Simulation summary

formula, symmetry, method, enthalpy of formation [eV/atom]
LaScAg2Sn2, P3m1, r2SCAN, -0.60
Pt3Ta4S16, No. 12, r²SCAN+rVV10, -0.80